formula; symmetry; case; theory; remark; result
HfZrVS6; Cm, no. 8; atomically thin sheet, 2-layer-thick film; rVV10; -; "density of states within about 0.2 eV of the Fermi level 0.439 states/eV per atom; spin polarisation near the Fermi level 99.42 %; largest spin moment on one atom 1.021 μB"
CoNi4; I4/m, no. 87; (110) surface, film 3.9 angstroms in thickness; HSE06; -; magnetic moment 1.14 μB/atom
CdIn2SiAs4; I-42m, no. 121; -; HSE06; -; "lattice constant a 6.007 Å; lattice constant c 11.58 Å; density 5.322 g/cm³; mean distance to the nearest neighbour 2.470 Å; mean distance from In to its 4 nearest neighbours 2.633 Å"
Li2SrSe2; P-3m1; -; PBEsol; -; "elastic constant C13 23.76 GPa; elastic constant C33 77.72 GPa; elastic constant C44 29.80 GPa; Poisson's ratio (Hill average) 0.219; longitudinal speed of sound in a polycrystal 4.447 km/s; transverse speed of sound in a polycrystal 2.667 km/s"
Au6Cu2Ga; C2/m, no. 12; neutral Au_{Cu} center, supercell of 36 atoms; PBEsol; -; density of states within about 0.4 eV of the Fermi level 0.291 states/eV per atom
Fe3IrAl4; P4/mmm, no. 123; -; PBEsol+DMFT; -; "largest lasting moment of a d shell in the paramagnet 0.658 μB; largest instantaneous moment of a d shell 1.744 μB; mass enhancement of the quasiparticles 1.680"
V6WGe; Amm2, no. 38; neutral Ge_{V} center (site 3 of 4), 32-atom supercell, referenced to the pure elements; HSE06; doubtful: it includes the strain energy of another functional's geometry; formation energy 0.01 eV
Ba3Mn2WO9; P-3m1, no. 164; neutral Li_{i} center, 30-atom supercell, referenced to the pure elements; BEEF-vdW; doubtful: it includes the strain energy of another functional's geometry; formation energy 0.80 eV